DFT results

transition-state theory on optB88-vdW//r²SCAN+rVV10 gives the reaction MoCl5 → MoCl4* + Cl* at a full inhibitor layer of thiophene (bound by thiophene → C4H4S*; 2.6 per nm²), less one molecule per cell, on pristine Mo(110) (1.54 nm² surface unit cell, gas-phase pressure of 10 Pa) (remark: not checked against measurements; an upper limit; with estimated vibrations) a log10 of the net rate per site in s⁻¹, ignoring competing reactions (250 °C) of 4.1, a log10 of the net rate per site in s⁻¹, ignoring competing reactions (400 °C) of 4.1 and a log10 of the net rate per site in s⁻¹, ignoring competing reactions (550 °C) of 4.0.

ωB97X-D3(BJ) gives gaseous BCl2(NEtMe) (name: dichloro(ethylmethylamino)borane) a zero-point energy of 3.259 eV.

B2GP-PLYP-D3(BJ)//ωB97X-D3(BJ) predicts that the gas-phase dissociative electron attachment e⁻ + NEtMe → CH3NCHCH3 + H⁻ (parent molecule: ethylmethylaminyl radical) (remark: not checked against measurements) has a thermochemical threshold energy at 0 K of 0.69 eV.

r²SCAN + a wind-force scattering model gives the jump of one solute Co atom into a neighboring Cu vacancy in Cu (Fm-3m) (2.53 Å jump with fractional vector 0, 0.5, 0.5) (remark: this method missed its lab check; the saddle point is unconfirmed; rough, as its electronic state may switch along the path; the functionals differ widely) an electron-wind coefficient K, the wind's effective charge times the resistivity (negative if pushed along the electron flow) (current along the jump) of -122 μΩ cm.

r²SCAN with semicore states gives an O atom (bonded to 1 In and 3 Ga at 1.91 to 2.36 Å) in non-crystalline In-Ga oxide of metal composition In:Ga = 1:2 (non-defective cell, melt-quench realization 1) (remark: such values missed their lab check; a learned potential made the glass) a quadrupole coupling C_Q of ¹⁷O of 4.83 MHz.

HSE06 on r²SCAN geometries predicts that the nearest metal to an H on metal at an O vacancy holding one H (charge +1) in amorphous In-Ga-Zn-O (In:Ga:Zn = 1:2:1) (remark: such values missed their lab check; a learned potential made the glass; some sites include a lasting rearrangement of the glass) has a size of the quadrupole coupling C_Q of ⁷¹Ga (mean over 8 sites where that is Ga) of 19.4 MHz, a size of the quadrupole coupling C_Q of ⁷¹Ga (lowest of 8 sites where that is Ga) of 4.0 MHz, a size of the quadrupole coupling C_Q of ⁷¹Ga (highest of 8 sites where that is Ga) of 30.6 MHz and a scatter (1σ) of the size of the quadrupole coupling C_Q of ⁷¹Ga (over 8 sites where that is Ga) of 9.0 MHz.

ωB97X-D3(BJ) predicts that gaseous SnH(NMe2) (name: (dimethylamido)hydridotin) has a Hirshfeld charge on the Sn atom of 0.29 e, a Hirshfeld charge on the lone H on the central Sn of -0.14 e and a Hirshfeld charge on the dimethylamido ligand of -0.15 e.

optB88-vdW//rev-vdW-DF2 predicts that a layer of surface-bound SiF on (010)-oriented NiSi with nickel–silicon termination (unit cell with b < a < c) (simulation cell of 1.16 nm² in the surface plane) (remark: not checked against measurements) has a mean formation energy per adsorbate (0.9 per nm², against HF(g), SiH4(g) and H2(g)) of -2.04 eV, a mean formation energy per adsorbate (6.9 per nm², against HF(g), SiH4(g) and H2(g)) of -2.12 eV, a mean formation energy per adsorbate (8.7 per nm², against HF(g), SiH4(g) and H2(g)) of -1.86 eV, a mean formation energy per adsorbate (10.4 per nm², against HF(g), SiH4(g) and H2(g)) of -1.64 eV, a mean formation energy per adsorbate (12.1 per nm², against HF(g), SiH4(g) and H2(g)) of -1.47 eV and a mean formation energy per adsorbate (13.0 per nm², against HF(g), SiH4(g) and H2(g)) of -1.35 eV.